Calculated properties

According to HSE06, a thin (100)-oriented layer of BaFeSi3 (roughly 8 angstroms thick, using the ordered phase's crystallographic axes, outermost iron atoms replaced by cobalt) has a work function of 3.2 eV.
At the r2SCAN level, the (110) surface of AsLaP in P21/c (thickness t = 10.1 Å) shows a work function of 3.6 eV.
According to WC, a thin (10-11)-oriented layer of CY2 (thickness t ≈ 9 Å) has a work function of 2.7 eV.
At the TM level, the (100) surface of GeSc5Se5 in C2/m (thickness t = 17.1 Å) shows a work function of 3.8 eV.